Task: estimate the HSE06 result for the WHfMn₂O₈(010) surface in Cmmm, orthorhombic (7.0-Å-thick slab) (remark: not the ground state).
Answer: highest spin magnetic moment among all atomic sites 3.505 μ_B